DFT results

With rev-vdW-DF2, we obtain for Mn2NiO8 in P-3 (spins up-up-down) a magnetization M of 0.06 μ_B/atom.

Calculations on TiAg in Pm-3m (on the lattice of TiRu) with r2SCAN (remark: doubtful) yield a magnetization M of 0.57 μ_B/atom.

With r2SCAN, we obtain for Fe₃Ni in P2/m, no. 10 a magnetization M of 2.22 μ_B/atom.

Calculations on PtPd₃Ni₄ in Cm, no. 8 (magnetic ordering: ferromagnetic) with N12 yield a magnetization M of 0.49 μ_B/atom.

With r2SCAN, we obtain for Zr₂FeAl₃ in R3̄m, no. 166 (UUDD spin arrangement) a magnetization M of 0.00 μ_B/atom.

Calculations on τ-manganese aluminum in P4/mmm, no. 123 with HSE06 yield a magnetization M of 1.84 μ_B/atom.

Calculations on FeMg₆Ge₂ in P6̄2m, no. 189 with BEEF-vdW yield a magnetization M of 0.18 μ_B/atom.

Calculations on BaCo₂Si in P6₃/mmc, no. 194 (biaxial ε∥ = -2.4%, (0001) plane) with HSE06 yield a magnetization M of 0.81 μ_B/atom.

Calculations on Ni₂Ti₃Cu₃Al₂ in Pm, no. 6 with LDA yield a magnetization M of 0.00 μ_B/atom.

Calculations on Cs₂KVBr₆ in Fm3̄m, no. 225 (opposite spins on successive (001) layers) with PBEsol yield a magnetization M of 0.00 μ_B/atom.

With HSE12s, we obtain for Ce₂Se₂BrCl in P4̄m2, no. 115 (uniaxially strained by +2% along [001]) a magnetization M of 0.33 μ_B/atom.

With optB88-vdW, we obtain for 1T-vanadium(IV) selenide (at 0.5 GPa) a magnetization M of 0.33 μ_B/atom.

With HSE06, we obtain for Ag₂MnSeO₆ in R3, no. 146 (up-up-down spin configuration) a magnetization M of 0.10 μ_B/atom.

With mTASK, we obtain for Mo₂Ir₃Co₃ in P6̄m2, no. 187 (remark: doubtful) a magnetization M of 0.50 μ_B/atom.

Calculations on PuAl₂ in P6/mmm, no. 191 with PBEsol (remark: not the ground state) yield a magnetization M of 1.71 μ_B/atom.

Calculations on Ni7Ag in Fmm2 with PBEsol yield a magnetization M of 0.49 μ_B/atom.